DFT results

With EV93, we obtain for a Se-for-O substitution in rhombohedral B2MnO6Sr in R-3, rhombohedral (site fraction 1/24) a net spin moment of the cell of 12 μB and a largest spin moment on one atom of 2.870 μB.
Calculations on Ir substituting for Zn in chalcopyrite ZnGeP2 in I-42d (1 in 8) with DFT-PBEsol (remark: doubtful) yield a net spin moment of the cell of 0.116 μB and a largest spin moment on one atom of 0.019 μB.
With DFT-r2SCAN, we obtain for a Hg-for-Al substitution in orthorhombic Al2BiO8Sb in Cmmm, orthorhombic (site fraction 1/4) (remark: doubtful) a net spin moment of the cell of 0.500 μB and a largest spin moment on one atom of 0.112 μB.
With r²SCAN+D3(BJ)-ATM, we obtain for an As-for-Te substitution (site 1 of 4) in triclinic Cd10SSe5Te4 in P1, triclinic (site fraction 1/8) (remark: doubtful: the moment doesn't fit the electron count, so bands are partly filled on this k-mesh) a net spin moment of the cell of 0.556 μB and a largest spin moment on one atom of 0.161 μB.
With r²SCAN+rVV10, we obtain for a Pd-for-Rh substitution in tetragonal K4O5Rh in I4, tetragonal (site fraction 1/4) a net spin moment of the cell of 11 μB and a largest spin moment on one atom of 1.254 μB.
With PBE0, we obtain for a Pb-for-In substitution in rhombohedral InGaZnO4 (IGZO) in R3m, rhombohedral (site fraction 1/4) (remark: doubtful: the k-mesh, or the interpolation on it, may be too coarse) a net spin moment of the cell of 0.500 μB and a largest spin moment on one atom of 0.153 μB.
Calculations on a Mn-for-W substitution in scheelite strontium tungstate (site fraction 1/8) with DFT-PBEsol yield a net spin moment of the cell of 1 μB and a largest spin moment on one atom of 0.722 μB.
Calculations on a Ru-for-Ta substitution in trirutile magnesium tantalate (site fraction 1/8) with DFT-r2SCAN yield a net spin moment of the cell of 3 μB.
Calculations on a neutral N interstitial defect in tetragonal FeGa2Ir4Zn in P4/mmm, tetragonal (32-atom host supercell) with DFT-HSE06 yield a net spin moment of the cell of 16.53 μB and a largest spin moment on one atom of 3.635 μB.
Calculations on the neutral Be vacancy in tetragonal AsBe2PSr in I4mm, tetragonal (25-atom host supercell) with PBEsol+D3(BJ) (remark: doubtful) yield a net spin moment of the cell of 0.000 μB.
Calculations on a B-for-C substitution in rhombohedral C2CdFeO6 in R-3, rhombohedral (site fraction 1/8) with MN15-L yield a net spin moment of the cell of 13 μB and a largest spin moment on one atom of 3.967 μB.
Calculations on the neutral Ga vacancy in orthorhombic Ga2O8SbTa in Cmmm, orthorhombic (24-atom host supercell) with DFT-r2SCAN yield a net spin moment of the cell of 3 μB and a largest spin moment on one atom of 0.801 μB.
Calculations on a neutral Na vacancy in K2NaInBr4 in P2/m (32-atom cell) with PBE0-1/3 yield a net spin moment of the cell of 1 μB and a largest spin moment on one atom of 0.100 μB.
Calculations on Sr substituting for Ru in RuAl2 in Fddd (1 in 8) with TASK (remark: doubtful) yield a net spin moment of the cell of 0.223 μB and a largest spin moment on one atom of 0.022 μB.
Calculations on a Fe-for-Co substitution in monoclinic Pb2CoWO6 (lead cobalt tungstate) in C2/m, monoclinic (site fraction 1/4) with r²SCAN+rVV10 (remark: not the ground state) yield a net spin moment of the cell of 13 μB and a largest spin moment on one atom of 3.707 μB.
With HLE17, we obtain for a Pt-for-Cu substitution in chalcopyrite copper aluminum diselenide (site fraction 1/8) a net spin moment of the cell of 0.993 μB and a largest spin moment on one atom of 0.488 μB.
Calculations on a Cl-for-O substitution (2-fold site) in orthorhombic O7SrV3 in Pmmn, orthorhombic (doped with 3.57% chlorine) with DFT-r2SCAN yield a net spin moment of the cell of 13 μB and a largest spin moment on one atom of 1.595 μB.
Calculations on a Ta-for-W substitution in tetragonal CaWO4 (calcium tungstate) in I41/amd, tetragonal (site fraction 1/6) with HLE17 yield a net spin moment of the cell of 1.004 μB and a largest spin moment on one atom of 0.237 μB.
With MGGAC, we obtain for the neutral Sn vacancy in orthorhombic MgO4SnZn2 in Pmm2, orthorhombic (32-atom host supercell) (remark: doubtful) a net spin moment of the cell of 0.444 μB and a largest spin moment on one atom of 0.093 μB.
Calculations on a N-for-O substitution (site 3 of 4) in rhombohedral Li2CrO4 (lithium chromate) in R-3, rhombohedral (site fraction 1/24) with PBEsol+U yield a net spin moment of the cell of 0.999 μB and a largest spin moment on one atom of 0.506 μB.
Calculations on the neutral In vacancy (site 5 of 6) in monoclinic GaIn6N8Sc in Pm, monoclinic (32-atom host supercell) with DFT (LDA) yield a net spin moment of the cell of 3 μB and a largest spin moment on one atom of 0.788 μB.
With TM, we obtain for a Zr-for-Sc substitution in monoclinic Br2ISc in C2/m, monoclinic (site fraction 1/8) a net spin moment of the cell of 1 μB and a largest spin moment on one atom of 0.505 μB.
With SCAN+rVV10, we obtain for a Co-for-Cr substitution in tetragonal Cr4MgMnSe8 in I-4m2, tetragonal (site fraction 1/8) a net spin moment of the cell of 31 μB and a largest spin moment on one atom of 4.337 μB.
With DFT-PBEsol, we obtain for the neutral P vacancy (site 1 of 2) in orthorhombic AsGa2P in Pmc21, orthorhombic (32-atom host supercell) (remark: doubtful) a net spin moment of the cell of 0.169 μB and a largest spin moment on one atom of 0.017 μB.